compound  space group  functional  result
Rb3AcBi2S6  C2/m  r²SCAN+rVV10 shifted to the HSE06 gap  static index of refraction (electronic only) 2.48; electronic part of the relative permittivity (ε_el) 6.14; real refractive index (589 nm) 2.68; Δn (long-wavelength limit) 0.170; 589 nm birefringence 0.231; Abbe number 9.3
TlInPaBr6  P-31c  r²SCAN+rVV10 shifted to the HSE06 gap  static index of refraction (electronic only) 1.87; electronic part of the relative permittivity (ε_el) 3.48; real refractive index (589 nm) 1.91; Δn (long-wavelength limit) 0.070; 589 nm birefringence 0.077; Abbe number 28
manganic sulfate  R-3  r²SCAN+U shifted to the HSE06 gap  static index of refraction (electronic only) 2.14; electronic part of the relative permittivity (ε_el) 4.56; real refractive index (589 nm) 1.53; Δn (long-wavelength limit) 0.102; 589 nm birefringence 0.380; direct absorption edge (α = 1 μm⁻¹) 1.69 eV
NiMnF6  R-3  r²SCAN+U shifted to the HSE06 gap  static index of refraction (electronic only) 1.74; electronic part of the relative permittivity (ε_el) 3.03; real refractive index (589 nm) 1.79; Δn (long-wavelength limit) 0.021; 589 nm birefringence 0.025; Abbe number 19
K6SBr2Cl2  C2/m  r²SCAN+rVV10 shifted to the HSE06 gap  static index of refraction (electronic only) 1.59; electronic part of the relative permittivity (ε_el) 2.52; real refractive index (589 nm) 1.63; Δn (long-wavelength limit) 0.021; 589 nm birefringence 0.040; Abbe number 15
4H-barium manganite  P63/mmc  r²SCAN+U shifted to the HSE06 gap  static index of refraction (electronic only) 2.32; electronic part of the relative permittivity (ε_el) 5.40; real refractive index (589 nm) 2.45; Δn (long-wavelength limit) 0.127; 589 nm birefringence 0.159; Abbe number 13
SrThP2S8  P42/mbc  r²SCAN+rVV10 shifted to the HSE06 gap  static index of refraction (electronic only) 2.27; electronic part of the relative permittivity (ε_el) 5.17; real refractive index (589 nm) 2.37; Δn (long-wavelength limit) 0.048; 589 nm birefringence 0.060; Abbe number 18
Li3Mn2US6  C2/m  r²SCAN shifted to the HSE06 gap  static index of refraction (electronic only) 2.60; electronic part of the relative permittivity (ε_el) 6.75; real refractive index (589 nm) 3.10; Δn (long-wavelength limit) 0.245; 589 nm birefringence 0.565; direct absorption edge (α = 1 μm⁻¹) 2.19 eV
Li3ReH8  Cm  r²SCAN shifted to the HSE06 gap  static index of refraction (electronic only) 1.91; electronic part of the relative permittivity (ε_el) 3.66; real refractive index (589 nm) 1.95; Δn (long-wavelength limit) 0.030; 589 nm birefringence 0.033; Abbe number 31
LiAc2WO6  P21/c  r²SCAN+U shifted to the HSE06 gap  static index of refraction (electronic only) 2.22; electronic part of the relative permittivity (ε_el) 4.92; real refractive index (589 nm) 2.34; Δn (long-wavelength limit) 0.021; 589 nm birefringence 0.274; direct absorption edge (α = 1 μm⁻¹) 1.71 eV
Sr2VN3  C2/c  r²SCAN shifted to the HSE06 gap  static index of refraction (electronic only) 2.47; electronic part of the relative permittivity (ε_el) 6.12; real refractive index (589 nm) 2.70; Δn (long-wavelength limit) 0.062; 589 nm birefringence 0.091; direct absorption edge (α = 1 μm⁻¹) 2.57 eV
C11H10Cl2N2NiO  P-1  r²SCAN+rVV10 shifted to the HSE06 gap  static index of refraction (electronic only) 1.81; electronic part of the relative permittivity (ε_el) 3.27; real refractive index (589 nm) 1.86; Δn (long-wavelength limit) 0.235; 589 nm birefringence 0.277; direct absorption edge (α = 1 μm⁻¹) 3.17 eV